Relaxed structures from a DFT study of Ru substituting for Si at the (101) twin boundary in MnP-type NiSi

They can include metastable forms and reference structures, such as a clean host or a free molecule. Learned potentials proposed many of the starting structures, and made any amorphous part.

A periodic cell (112 Ni, 1 Ru and 111 Si atoms), relaxed in r2SCAN with the first 40 atoms held:
224
Lattice="6.6893 7.5588 0 -6.6893 7.5588 0 0 0 26.6576" pbc="T T T"
Si -4.18 5.128 0.208
Si 2.509 5.129 0.208
Si -0.836 4.463 0.3
Ni -2.244 6.385 0.345
Ni 0.572 6.385 0.345
Ni 4.445 6.385 0.345
Si -0.836 12.023 0.3
Ni 0.572 13.943 0.345
Ni -2.636 4.137 1.7
Ni 0.964 4.137 1.699
Ni -2.636 11.696 1.7
Ni 0.964 11.696 1.699
Si 0.841 1.821 1.822
Ni -4.182 7.773 1.778
Ni 2.507 7.773 1.778
Si -2.514 9.378 1.822
Si 0.841 9.38 1.822
Si 4.175 9.378 1.822
Ni -0.835 7.816 1.908
Ni 5.854 7.816 1.908
Ni -0.835 4.036 24.75
Ni -0.835 11.595 24.75
Si -2.514 5.599 24.836
Si 0.841 5.6 24.835
Si 4.175 5.599 24.836
Si 0.841 13.159 24.835
Ni 2.507 3.994 24.88
Ni 2.507 11.553 24.88
Ni -5.725 7.917 24.958
Ni -2.636 7.916 24.958
Ni 0.964 7.916 24.958
Ni 4.053 7.916 24.958
Ni -2.244 2.605 26.313
Ni 0.572 2.605 26.313
Ni -2.244 10.165 26.313
Ni 0.572 10.164 26.313
Si -0.836 8.243 26.357
Si 5.853 8.243 26.357
Si -4.18 8.908 26.449
Si 2.509 8.908 26.449
Si -2.504 6.304 2.583
Si 0.832 6.302 2.583
Si 4.18 6.305 2.583
Si 0.831 13.865 2.59
Si -0.834 4.369 3.193
Si -0.84 11.935 3.194
Si 2.505 4.404 3.315
Si 2.511 11.97 3.315
Si -4.184 8.861 3.831
Si 2.504 8.866 3.82
Si -0.837 1.3 3.888
Si -0.835 8.866 3.877
Ni -2.505 2.871 4.01
Ni 0.829 2.864 4.031
Ni -2.505 10.43 4.011
Ni 0.829 10.437 4.013
Ni -4.175 6.609 4.139
Ni -0.836 6.575 4.137
Ni 2.505 6.61 4.131
Ni -0.847 14.133 4.144
Ni -2.501 8.215 5.441
Ni 0.843 8.22 5.439
Ni 4.161 8.214 5.441
Ni -0.836 4.368 5.499
Ni 2.508 4.368 5.542
Ni -5.847 8.215 5.467
Ni -0.849 11.949 5.505
Ni 2.521 11.951 5.545
Si -2.49 5.966 5.71
Si 0.836 5.952 5.679
Si 4.164 5.965 5.712
Si 0.834 13.51 5.683
Si -2.51 2.856 6.271
Si 0.832 2.858 6.304
Si -2.506 10.416 6.273
Si 0.834 10.439 6.275
Si -4.149 8.486 7.028
Si -0.826 8.514 7.007
Si 2.497 8.518 7.014
Si 5.82 8.478 7.023
Si -4.127 5.435 7.683
Si -0.818 5.374 7.653
Si 2.481 5.381 7.675
Si -0.892 12.989 7.671
Ni -0.862 3.123 7.846
Ni -5.855 7.003 7.764
Ni -2.445 6.992 7.843
Ni 0.832 6.986 7.778
Ni 4.115 6.991 7.844
Ni -0.844 10.726 7.829
Ni 2.516 10.728 7.836
Ni 2.529 3.128 7.853
Ni 0.835 12.402 9.134
Ni 0.82 4.759 9.162
Ni 4.111 4.829 9.25
Ni -2.428 4.829 9.252
Ni -4.1 8.525 9.282
Ni -0.798 8.515 9.267
Ni 2.471 8.516 9.27
Ni 5.774 8.524 9.282
Si 0.835 2.473 9.394
Si 0.835 10.116 9.382
Si -2.461 10.107 9.465
Si 4.136 10.106 9.467
Si 0.835 6.851 10.012
Si -5.855 7.063 10
Si -2.351 6.992 10.172
Si 4.023 6.989 10.173
Si -4.178 5.172 10.713
Si -0.838 12.734 10.715
Ni 0.842 3.554 11.334
Ni 0.832 11.204 11.341
Si -0.81 5.075 11.355
Si 2.501 5.077 11.413
Si -0.876 2.064 11.456
Ni -2.607 3.627 11.457
Ni -4.195 7.334 11.522
Ni 5.866 7.336 11.525
Si -4.138 9.62 11.454
Si -0.738 9.583 11.465
Si 2.409 9.589 11.467
Ni -2.405 11.183 11.457
Ni 2.237 7.328 11.647
Ni -0.566 7.322 11.652
Si -2.439 7.222 12.896
Si 4.109 7.223 12.896
Si -5.852 6.915 13.019
Ni -0.487 12.559 12.964
Ni 2.162 12.556 12.962
Si 0.837 2.83 13.441
Ru 0.835 5.236 13.396
Si -2.527 10.296 13.493
Si 4.199 10.299 13.492
Si 0.836 10.599 13.535
Ni -0.799 1.155 13.647
Ni -2.18 5.06 13.633
Ni 3.854 5.056 13.635
Ni -4.216 8.712 13.649
Ni -0.773 8.815 13.655
Ni 2.445 8.816 13.654
Ni -0.805 3.407 15.038
Ni 2.478 3.407 15.04
Ni -0.932 11.029 15.022
Ni 2.602 11.027 15.022
Si -4.108 5.751 15.14
Ni -2.404 7.28 15.14
Ni 4.075 7.28 15.14
Si -0.911 13.31 15.144
Si -0.711 5.694 15.232
Si 2.379 5.695 15.231
Ni -5.854 7.306 15.195
Ni 0.833 7.337 15.176
Si -0.846 1.214 15.896
Si -4.172 8.772 15.898
Si -0.827 8.853 15.895
Si 2.498 8.851 15.894
Si 0.835 10.794 16.532
Si 0.835 3.124 16.607
Si -2.464 3.17 16.605
Si -2.551 10.729 16.607
Si -2.484 6.249 17.207
Si 4.157 6.249 17.206
Si 0.835 6.304 17.25
Si 0.835 13.791 17.178
Ni -0.801 4.685 17.396
Ni 2.473 4.686 17.396
Ni -2.499 8.516 17.45
Ni 4.174 8.515 17.449
Ni 0.836 8.573 17.444
Ni -0.853 12.249 17.354
Ni 2.525 12.25 17.352
Ni 0.834 0.941 17.475
Ni -4.179 6.902 18.786
Ni -0.841 6.925 18.818
Ni 2.512 6.928 18.813
Ni 5.849 6.9 18.791
Ni 0.833 10.77 18.83
Ni -2.491 3.201 18.862
Ni 0.834 3.181 18.869
Ni -2.528 10.76 18.864
Si -0.839 1.596 19.02
Si -4.182 9.161 19.006
Si -0.841 9.185 19.013
Si 2.51 9.193 19.001
Si -0.84 12.258 19.626
Si 2.512 12.263 19.62
Si -0.827 4.709 19.656
Si 2.5 4.715 19.651
Si -5.856 6.634 20.359
Si -2.511 6.631 20.368
Si 0.833 6.636 20.375
Si 4.187 6.633 20.369
Si 0.836 2.162 20.981
Si -2.51 9.727 20.972
Si 0.835 9.735 20.957
Si 4.186 9.726 20.97
Ni -4.178 8.136 21.117
Ni 2.507 8.152 21.114
Ni -2.517 4.43 21.204
Ni 0.842 4.427 21.216
Ni 5.852 8.137 21.159
Ni -0.835 8.151 21.154
Ni -2.51 11.989 21.205
Ni 0.842 11.993 21.195
Ni -0.838 2.792 22.52
Ni -4.181 10.387 22.526
Ni -0.836 10.35 22.515
Ni 2.506 10.386 22.52
Ni -5.859 6.641 22.628
Ni -2.505 6.641 22.635
Ni 0.83 6.645 22.64
Ni 4.186 6.641 22.635
Si -4.183 5.078 22.829
Si -0.838 5.08 22.778
Si 2.509 5.081 22.834
Si -0.834 12.637 22.774
Si -4.181 8.18 23.343
Si 2.508 8.181 23.342
Si -0.837 8.147 23.463
Si 5.853 8.145 23.466
Si 0.832 2.522 24.073
Si -2.505 10.081 24.073
Si 0.832 10.08 24.072
Si 4.182 10.081 24.074

A periodic cell (112 Ni and 112 Si atoms), relaxed in r2SCAN with the first 40 atoms held:
224
Lattice="6.6893 7.5588 0 -6.6893 7.5588 0 0 0 26.6576" pbc="T T T"
Si -4.18 5.128 0.208
Si 2.509 5.129 0.208
Si -0.836 4.463 0.3
Ni -2.244 6.385 0.345
Ni 0.572 6.385 0.345
Ni 4.445 6.385 0.345
Si -0.836 12.023 0.3
Ni 0.572 13.943 0.345
Ni -2.636 4.137 1.7
Ni 0.964 4.137 1.699
Ni -2.636 11.696 1.7
Ni 0.964 11.696 1.699
Si 0.841 1.821 1.822
Ni -4.182 7.773 1.778
Ni 2.507 7.773 1.778
Si -2.514 9.378 1.822
Si 0.841 9.38 1.822
Si 4.175 9.378 1.822
Ni -0.835 7.816 1.908
Ni 5.854 7.816 1.908
Ni -0.835 4.036 24.75
Ni -0.835 11.595 24.75
Si -2.514 5.599 24.836
Si 0.841 5.6 24.835
Si 4.175 5.599 24.836
Si 0.841 13.159 24.835
Ni 2.507 3.994 24.88
Ni 2.507 11.553 24.88
Ni -5.725 7.917 24.958
Ni -2.636 7.916 24.958
Ni 0.964 7.916 24.958
Ni 4.053 7.916 24.958
Ni -2.244 2.605 26.313
Ni 0.572 2.605 26.313
Ni -2.244 10.165 26.313
Ni 0.572 10.164 26.313
Si -0.836 8.243 26.357
Si 5.853 8.243 26.357
Si -4.18 8.908 26.449
Si 2.509 8.908 26.449
Si -2.504 6.309 2.58
Si 0.831 6.308 2.582
Si 4.179 6.309 2.58
Si 0.832 13.868 2.582
Si -0.834 4.382 3.194
Si -0.84 11.942 3.185
Si 2.505 4.42 3.314
Si 2.511 11.979 3.307
Si -4.183 8.877 3.818
Si 2.506 8.881 3.819
Si -0.837 1.319 3.873
Si -0.837 8.881 3.873
Ni -2.503 2.888 4.01
Ni 0.83 2.885 4.019
Ni -2.507 10.446 4.01
Ni 0.829 10.448 4.01
Ni -4.177 6.625 4.125
Ni -0.837 6.593 4.136
Ni 2.504 6.628 4.13
Ni -0.843 14.149 4.131
Ni -5.847 8.249 5.444
Ni -2.514 8.249 5.437
Ni 4.174 8.248 5.436
Ni 0.841 8.254 5.442
Ni -0.831 4.408 5.503
Ni 2.503 4.41 5.543
Ni -0.844 11.961 5.489
Ni 2.517 11.963 5.531
Si -2.5 5.99 5.689
Si 0.834 5.996 5.693
Si 4.176 5.989 5.688
Si 0.835 13.534 5.658
Si -2.498 2.9 6.271
Si 0.832 2.903 6.287
Si -2.517 10.46 6.272
Si 0.832 10.466 6.277
Si -0.847 0.984 7.002
Si -0.839 8.543 6.999
Si 2.51 8.549 7.004
Si -4.172 8.55 7.007
Si -4.15 5.453 7.646
Si -0.87 13.004 7.634
Si -0.818 5.449 7.665
Si 2.486 5.455 7.677
Ni -5.856 7.035 7.727
Ni -2.496 7.039 7.788
Ni 0.834 7.044 7.801
Ni 4.166 7.037 7.788
Ni -0.855 10.751 7.834
Ni 2.526 10.754 7.839
Ni -0.839 3.196 7.85
Ni 2.507 3.199 7.856
Ni 0.835 12.4 9.126
Ni -2.459 4.866 9.225
Ni 0.833 4.878 9.24
Ni 4.134 4.866 9.224
Ni -0.867 8.578 9.248
Ni 2.54 8.579 9.249
Ni -0.854 1.032 9.253
Ni -4.164 8.593 9.254
Si 0.834 2.591 9.438
Si 0.835 10.102 9.369
Si -2.514 10.164 9.469
Si 4.187 10.164 9.468
Si -5.856 7.057 9.937
Si -2.54 7.052 10.06
Si 0.834 7.05 10.062
Si 4.21 7.051 10.06
Si -4.2 5.175 10.728
Si -0.817 12.733 10.728
Si -0.824 5.183 11.111
Si 2.496 5.181 11.121
Ni 0.834 11.175 11.327
Ni 0.832 3.668 11.415
Si -0.828 2.119 11.495
Ni -2.547 3.689 11.478
Ni -4.293 7.387 11.516
Ni -0.862 7.42 11.506
Ni 2.53 7.421 11.504
Ni 5.96 7.384 11.519
Si -4.195 9.681 11.495
Si -0.821 9.659 11.457
Si 2.489 9.66 11.458
Ni -2.471 11.248 11.477
Si -2.563 7.053 12.917
Si 4.229 7.054 12.918
Si 0.835 7.221 12.92
Ni -0.437 12.535 12.956
Ni 2.109 12.534 12.954
Si -5.853 6.904 13.084
Si 0.836 2.977 13.534
Si -2.553 10.287 13.494
Si 4.223 10.288 13.496
Si 0.837 10.555 13.51
Ni -0.828 8.746 13.648
Ni 2.5 8.745 13.649
Ni -0.774 1.152 13.666
Ni -4.244 8.711 13.666
Ni -2.378 4.986 13.834
Ni 4.049 4.986 13.832
Ni -0.902 10.949 15.034
Ni 2.573 10.948 15.036
Ni -0.856 3.351 15.092
Ni 2.528 3.35 15.093
Ni 0.835 7.219 15.131
Si -0.751 5.608 15.235
Si 2.421 5.607 15.232
Si -4.171 5.679 15.187
Ni -2.451 7.226 15.164
Ni 4.12 7.226 15.164
Ni -5.855 7.285 15.242
Si -0.851 13.238 15.19
Si -0.861 1.178 15.926
Si -4.157 8.735 15.925
Si -0.832 8.774 15.896
Si 2.503 8.773 15.898
Si 0.834 10.697 16.549
Si -2.51 3.1 16.638
Si 0.836 3.095 16.6
Si -2.506 10.66 16.639
Si -2.491 6.181 17.224
Si 0.836 6.213 17.241
Si 4.163 6.182 17.225
Si 0.835 13.761 17.222
Ni -0.812 4.621 17.411
Ni 2.485 4.622 17.411
Ni 0.834 8.478 17.442
Ni -0.828 12.195 17.38
Ni 2.498 12.195 17.379
Ni -2.484 8.443 17.473
Ni 4.158 8.443 17.474
Ni -5.855 8.472 17.493
Ni -4.17 6.862 18.804
Ni -0.831 6.865 18.822
Ni 2.501 6.868 18.818
Ni 5.841 6.859 18.809
Ni 0.832 10.714 18.844
Ni 0.834 3.138 18.872
Ni -2.511 3.158 18.879
Ni -2.508 10.717 18.88
Si -0.847 1.56 19.027
Si -4.173 9.125 19.013
Si -0.832 9.127 19.022
Si 2.5 9.135 19.008
Si -0.834 12.222 19.649
Si 2.505 12.227 19.643
Si -0.83 4.657 19.67
Si 2.502 4.663 19.666
Si -2.503 6.595 20.375
Si 0.832 6.592 20.386
Si 4.178 6.596 20.375
Si 0.833 14.162 20.367
Si 0.836 2.128 20.986
Si -2.506 9.691 20.984
Si 0.835 9.7 20.967
Si 4.182 9.691 20.983
Ni -4.177 8.107 21.123
Ni 2.505 8.115 21.123
Ni -2.519 4.397 21.217
Ni 0.841 4.392 21.227
Ni -0.832 8.116 21.166
Ni 5.85 8.11 21.166
Ni -2.508 11.956 21.217
Ni 0.842 11.961 21.208
Ni -0.839 2.775 22.524
Ni -0.834 10.335 22.52
Ni -4.179 10.37 22.53
Ni 2.504 10.37 22.525
Ni -5.858 6.629 22.635
Ni -2.506 6.628 22.638
Ni 0.83 6.629 22.646
Ni 4.184 6.628 22.638
Si -4.184 5.067 22.832
Si -0.839 5.066 22.776
Si 2.509 5.066 22.834
Si -0.834 12.627 22.775
Si -4.181 8.171 23.347
Si 2.508 8.171 23.347
Si -0.837 8.137 23.47
Si 5.852 8.136 23.47
Si 0.832 2.518 24.073
Si -2.505 10.078 24.075
Si 0.832 10.077 24.075
Si 4.182 10.078 24.075

A periodic cell (112 Ni, 1 Ru and 111 Si atoms), relaxed in r2SCAN with the first 40 atoms held:
224
Lattice="6.6893 7.5588 0 -6.6893 7.5588 0 0 0 26.6576" pbc="T T T"
Si -4.18 5.128 0.208
Si 2.509 5.129 0.208
Si -0.836 4.463 0.3
Ni -2.244 6.385 0.345
Ni 0.572 6.385 0.345
Ni 4.445 6.385 0.345
Si -0.836 12.023 0.3
Ni 0.572 13.943 0.345
Ni -2.636 4.137 1.7
Ni 0.964 4.137 1.699
Ni -2.636 11.696 1.7
Ni 0.964 11.696 1.699
Si 0.841 1.821 1.822
Ni -4.182 7.773 1.778
Ni 2.507 7.773 1.778
Si -2.514 9.378 1.822
Si 0.841 9.38 1.822
Si 4.175 9.378 1.822
Ni -0.835 7.816 1.908
Ni 5.854 7.816 1.908
Ni -0.835 4.036 24.75
Ni -0.835 11.595 24.75
Si -2.514 5.599 24.836
Si 0.841 5.6 24.835
Si 4.175 5.599 24.836
Si 0.841 13.159 24.835
Ni 2.507 3.994 24.88
Ni 2.507 11.553 24.88
Ni -5.725 7.917 24.958
Ni -2.636 7.916 24.958
Ni 0.964 7.916 24.958
Ni 4.053 7.916 24.958
Ni -2.244 2.605 26.313
Ni 0.572 2.605 26.313
Ni -2.244 10.165 26.313
Ni 0.572 10.164 26.313
Si -0.836 8.243 26.357
Si 5.853 8.243 26.357
Si -4.18 8.908 26.449
Si 2.509 8.908 26.449
Si -2.507 6.307 2.59
Si 0.834 6.304 2.583
Si 4.182 6.303 2.583
Si 0.829 13.862 2.584
Si -0.833 4.376 3.194
Si -0.84 11.929 3.193
Si 2.511 4.404 3.315
Si 2.505 11.971 3.315
Si -4.182 8.861 3.831
Si 2.509 8.866 3.82
Si -0.84 1.308 3.877
Si -0.839 8.86 3.887
Ni -2.505 2.877 4.013
Ni 0.829 2.872 4.011
Ni -2.506 10.423 4.032
Ni 0.828 10.431 4.01
Ni -4.19 6.61 4.14
Ni -0.829 6.574 4.144
Ni 2.508 6.61 4.131
Ni -0.84 14.135 4.137
Ni -5.861 8.216 5.442
Ni 0.856 8.215 5.441
Ni 4.173 8.221 5.439
Ni -0.823 4.39 5.505
Ni 2.508 4.368 5.542
Ni -2.513 8.215 5.467
Ni -0.837 11.928 5.499
Ni 2.494 11.952 5.545
Si -2.506 5.951 5.683
Si 0.853 5.966 5.712
Si 4.181 5.953 5.679
Si 0.816 13.527 5.711
Si -2.509 2.881 6.274
Si 0.831 2.857 6.274
Si -2.506 10.417 6.304
Si 0.834 10.416 6.27
Si -4.213 8.486 7.028
Si -0.804 8.479 7.024
Si 2.518 8.519 7.013
Si 5.84 8.514 7.008
Si -4.24 5.437 7.683
Si -0.786 5.43 7.671
Si 2.531 5.381 7.674
Si -0.861 12.935 7.655
Ni -0.832 3.167 7.83
Ni -5.921 6.994 7.844
Ni -2.511 7.004 7.764
Ni 0.898 6.992 7.844
Ni 4.179 6.988 7.779
Ni -0.814 10.684 7.847
Ni 2.496 10.729 7.835
Ni 2.485 3.128 7.853
Ni -2.509 4.844 9.133
Ni 0.906 4.83 9.249
Ni 4.191 4.761 9.162
Ni -4.261 8.526 9.282
Ni -0.757 8.525 9.283
Ni 2.545 8.516 9.269
Ni 5.813 8.516 9.268
Ni 0.754 12.391 9.252
Si -2.507 10.034 9.394
Si 4.179 10.118 9.382
Si 0.788 2.549 9.465
Si 0.88 10.107 9.467
Si 4.179 6.852 10.013
Si -2.511 7.064 10
Si -6.014 6.994 10.173
Si 0.991 6.989 10.173
Si -4.187 5.175 10.713
Si -0.835 5.174 10.714
Ni -2.512 3.647 11.341
Ni -2.51 11.114 11.334
Si 2.523 5.077 11.393
Si -0.855 12.638 11.382
Si -0.939 2.029 11.466
Ni 0.734 3.627 11.457
Ni -4.169 7.337 11.523
Ni -0.854 7.335 11.524
Si -4.225 9.623 11.455
Si -0.798 9.622 11.455
Si 2.603 9.588 11.466
Ni 0.933 11.186 11.457
Ni 2.776 7.327 11.648
Ni 5.58 7.328 11.651
Si -5.925 7.226 12.895
Si 0.904 7.223 12.894
Ni -3.836 5 12.963
Ni -1.186 5 12.963
Si -2.511 6.915 13.02
Ru 4.179 5.235 13.398
Si -2.51 10.389 13.441
Si 0.853 2.739 13.493
Si -2.511 3.041 13.535
Si 0.817 10.3 13.494
Ni 1.164 5.059 13.633
Ni -4.146 8.714 13.648
Ni -0.871 8.714 13.648
Ni 0.504 12.62 13.632
Ni -0.902 1.258 13.655
Ni 2.569 8.816 13.655
Ni 2.538 3.408 15.04
Ni -0.744 3.47 15.021
Ni -0.869 10.968 15.039
Ni 2.413 11.029 15.023
Si -4.257 5.753 15.142
Si -0.765 5.751 15.142
Ni -5.961 7.282 15.14
Ni 0.939 7.281 15.139
Si 2.633 5.696 15.232
Ni -2.509 7.307 15.196
Ni 4.178 7.338 15.178
Si -0.966 13.255 15.233
Si -0.848 1.294 15.894
Si -4.192 8.772 15.897
Si -0.828 8.774 15.897
Si 2.517 8.853 15.895
Si -2.509 3.236 16.532
Si 0.877 3.17 16.606
Si -2.509 10.684 16.608
Si 0.791 10.73 16.607
Si -2.509 6.233 17.179
Si 0.859 6.25 17.206
Si 0.81 13.809 17.206
Si 4.18 6.304 17.251
Ni 0.826 0.957 17.45
Ni -0.82 4.691 17.353
Ni 2.542 4.686 17.396
Ni 0.842 8.516 17.45
Ni 4.181 8.573 17.444
Ni -0.872 12.245 17.396
Ni 2.491 12.251 17.353
Ni -2.508 8.501 17.475
Ni -2.51 3.211 18.83
Ni -4.185 6.903 18.786
Ni -0.834 6.9 18.791
Ni 2.503 6.928 18.812
Ni 5.855 6.925 18.818
Ni 0.851 3.201 18.863
Ni -2.51 10.74 18.869
Ni 0.814 10.76 18.864
Si -0.836 1.627 19.014
Si -4.184 9.162 19.006
Si -0.838 9.155 19.02
Si 2.503 9.193 19.001
Si -0.833 4.699 19.626
Si 2.505 12.264 19.621
Si 2.517 4.715 19.652
Si -0.846 12.268 19.656
Si -5.853 6.632 20.368
Si -2.507 6.634 20.359
Si 0.828 6.633 20.369
Si 4.182 6.636 20.376
Si 0.839 2.168 20.971
Si -2.507 9.72 20.982
Si 0.832 9.727 20.971
Si 4.182 9.735 20.957
Ni -4.183 8.136 21.117
Ni 2.51 8.152 21.114
Ni -2.514 4.434 21.195
Ni 0.839 4.431 21.205
Ni -0.834 8.138 21.16
Ni 5.852 8.151 21.154
Ni -2.514 11.986 21.216
Ni 0.845 11.99 21.205
Ni -0.839 2.792 22.515
Ni -4.183 10.387 22.526
Ni -0.837 10.351 22.52
Ni 2.509 10.386 22.52
Ni -5.858 6.642 22.634
Ni -2.506 6.641 22.629
Ni 0.83 6.642 22.635
Ni 4.186 6.645 22.641
Si -4.18 5.078 22.83
Si -0.84 5.079 22.774
Si 2.507 5.08 22.834
Si -0.835 12.639 22.778
Si -4.181 8.18 23.344
Si 2.508 8.181 23.342
Si -0.837 8.145 23.466
Si 5.853 8.146 23.463
Si 0.831 2.522 24.073
Si -2.507 10.082 24.073
Si 0.833 10.08 24.073
Si 4.183 10.081 24.073

A periodic cell (112 Ni and 112 Si atoms), relaxed in r2SCAN with the first 40 atoms held:
224
Lattice="6.6893 7.5588 0 -6.6893 7.5588 0 0 0 26.6576" pbc="T T T"
Si -4.18 5.128 0.208
Si 2.509 5.129 0.208
Si -0.836 4.463 0.3
Ni -2.244 6.385 0.345
Ni 0.572 6.385 0.345
Ni 4.445 6.385 0.345
Si -0.836 12.023 0.3
Ni 0.572 13.943 0.345
Ni -2.636 4.137 1.7
Ni 0.964 4.137 1.699
Ni -2.636 11.696 1.7
Ni 0.964 11.696 1.699
Si 0.841 1.821 1.822
Ni -4.182 7.773 1.778
Ni 2.507 7.773 1.778
Si -2.514 9.378 1.822
Si 0.841 9.38 1.822
Si 4.175 9.378 1.822
Ni -0.835 7.816 1.908
Ni 5.854 7.816 1.908
Ni -0.835 4.036 24.75
Ni -0.835 11.595 24.75
Si -2.514 5.599 24.836
Si 0.841 5.6 24.835
Si 4.175 5.599 24.836
Si 0.841 13.159 24.835
Ni 2.507 3.994 24.88
Ni 2.507 11.553 24.88
Ni -5.725 7.917 24.958
Ni -2.636 7.916 24.958
Ni 0.964 7.916 24.958
Ni 4.053 7.916 24.958
Ni -2.244 2.605 26.313
Ni 0.572 2.605 26.313
Ni -2.244 10.165 26.313
Ni 0.572 10.164 26.313
Si -0.836 8.243 26.357
Si 5.853 8.243 26.357
Si -4.18 8.908 26.449
Si 2.509 8.908 26.449
Si -2.507 6.311 2.582
Si 0.835 6.308 2.58
Si 4.182 6.309 2.582
Si 0.828 13.866 2.581
Si -0.834 4.383 3.185
Si -0.84 11.941 3.194
Si 2.511 4.419 3.314
Si 2.506 11.979 3.308
Si -4.182 8.877 3.818
Si 2.507 8.881 3.819
Si -0.838 1.322 3.874
Si -0.839 8.878 3.873
Ni -2.505 2.889 4.01
Ni 0.832 2.887 4.009
Ni -2.506 10.443 4.02
Ni 0.827 10.447 4.01
Ni -4.187 6.625 4.126
Ni -0.832 6.59 4.131
Ni 2.508 6.628 4.13
Ni -0.841 14.152 4.136
Ni -5.849 8.248 5.437
Ni -2.515 8.249 5.444
Ni 0.843 8.248 5.437
Ni 4.174 8.253 5.442
Ni -0.828 4.402 5.489
Ni 2.513 4.41 5.543
Ni -0.841 11.966 5.503
Ni 2.499 11.962 5.531
Si -2.507 5.974 5.657
Si 0.841 5.989 5.689
Si 4.183 5.995 5.693
Si 0.828 13.548 5.688
Si -2.507 2.907 6.277
Si 0.842 2.9 6.272
Si -2.508 10.461 6.287
Si 0.823 10.458 6.272
Si -0.836 0.984 6.999
Si -4.191 8.549 7.007
Si -0.828 8.542 7.002
Si 2.506 8.549 7.004
Si -0.807 5.446 7.633
Si -4.216 5.452 7.646
Si 2.527 5.455 7.677
Ni -2.511 7.035 7.727
Si -0.859 13.007 7.666
Ni -0.82 3.192 7.834
Ni -5.87 7.037 7.789
Ni 0.847 7.037 7.789
Ni 4.179 7.043 7.801
Ni 2.488 10.753 7.839
Ni 2.507 3.198 7.856
Ni -0.838 10.754 7.851
Ni -2.507 4.84 9.125
Ni -0.805 1.019 9.248
Ni 0.883 4.865 9.226
Ni 4.182 4.877 9.24
Ni 2.477 8.579 9.249
Ni 0.786 12.424 9.225
Ni -4.199 8.592 9.254
Ni -0.82 8.591 9.254
Si -2.509 10.148 9.439
Si 4.181 10.102 9.368
Si 0.84 2.604 9.468
Si 0.828 10.163 9.469
Si -2.511 7.056 9.937
Si 4.179 7.049 10.062
Si -5.825 7.051 10.061
Si 0.803 7.052 10.061
Si -4.162 5.172 10.727
Si -0.855 5.175 10.728
Si 2.519 5.181 11.118
Si -0.85 12.74 11.113
Ni -2.508 3.616 11.326
Ni -2.511 11.226 11.415
Si -0.856 2.098 11.457
Ni 0.794 3.688 11.478
Ni -4.072 7.384 11.518
Ni -0.951 7.385 11.518
Ni 2.483 7.42 11.504
Ni 5.874 7.419 11.506
Si -4.173 9.678 11.495
Si -0.851 9.679 11.495
Si 2.524 9.66 11.458
Ni 0.871 11.248 11.478
Si -5.803 7.053 12.918
Si 0.782 7.054 12.916
Si 4.179 7.222 12.921
Ni -3.782 4.973 12.955
Ni -1.236 4.975 12.955
Si -2.511 6.902 13.086
Si 0.879 2.728 13.496
Si -2.509 2.994 13.509
Si 0.792 10.287 13.495
Si -2.51 10.534 13.534
Ni -0.844 1.185 13.649
Ni 2.515 8.745 13.648
Ni -4.119 8.71 13.667
Ni -0.9 8.71 13.666
Ni 0.967 4.986 13.832
Ni 0.704 12.544 13.833
Ni -0.773 3.389 15.034
Ni 2.444 10.948 15.035
Ni 2.489 3.35 15.094
Ni 4.18 7.218 15.131
Ni -0.819 10.909 15.092
Si 2.593 5.608 15.234
Si -4.194 5.679 15.188
Si -0.826 5.678 15.188
Ni -5.914 7.225 15.164
Ni 0.893 7.226 15.163
Ni -2.51 7.285 15.243
Si -0.924 13.166 15.233
Si -0.842 1.214 15.897
Si -4.206 8.735 15.927
Si -0.813 8.736 15.925
Si 2.512 8.772 15.897
Si -2.509 3.138 16.549
Si 0.833 3.099 16.638
Si -2.508 10.654 16.601
Si 0.836 10.659 16.638
Si -2.508 6.202 17.223
Si 0.852 6.181 17.223
Si 4.181 6.212 17.242
Si 0.817 13.741 17.224
Ni -0.846 4.635 17.379
Ni 2.531 4.621 17.411
Ni 4.181 8.477 17.442
Ni -0.86 12.18 17.412
Ni 2.516 12.195 17.38
Ni -5.879 8.442 17.474
Ni 0.857 8.442 17.473
Ni -2.507 8.472 17.494
Ni -2.51 3.155 18.843
Ni -4.193 6.861 18.804
Ni -0.825 6.858 18.809
Ni 2.513 6.867 18.817
Ni 5.845 6.865 18.823
Ni 0.832 3.158 18.879
Ni -2.51 10.696 18.872
Ni 0.835 10.716 18.879
Si -0.845 1.568 19.022
Si -4.193 9.125 19.012
Si -0.829 9.118 19.027
Si 2.513 9.134 19.008
Si -0.839 4.662 19.648
Si 2.511 12.227 19.644
Si 2.514 4.662 19.666
Si -0.842 12.216 19.67
Si -2.506 6.604 20.366
Si 0.837 6.595 20.375
Si 4.182 6.591 20.386
Si 0.828 14.154 20.375
Si 0.835 2.132 20.983
Si -2.507 9.687 20.987
Si 0.836 9.69 20.984
Si 4.183 9.7 20.968
Ni -4.184 8.107 21.123
Ni 2.513 8.115 21.123
Ni -2.514 4.402 21.208
Ni 0.835 4.397 21.218
Ni -0.833 8.109 21.167
Ni 5.849 8.116 21.166
Ni -2.514 11.95 21.226
Ni 0.847 11.955 21.217
Ni -0.841 2.776 22.52
Ni -0.835 10.334 22.524
Ni -4.184 10.37 22.529
Ni 2.511 10.37 22.525
Ni -5.858 6.629 22.637
Ni -2.505 6.629 22.635
Ni 0.831 6.628 22.637
Ni 4.185 6.628 22.646
Si -4.18 5.067 22.832
Si -0.84 5.068 22.775
Si 2.506 5.066 22.834
Si -0.834 12.625 22.776
Si -4.182 8.17 23.347
Si 2.509 8.171 23.347
Si -0.836 8.136 23.47
Si 5.852 8.137 23.47
Si 0.831 2.518 24.074
Si -2.506 10.077 24.074
Si 0.833 10.077 24.074
Si 4.183 10.078 24.076
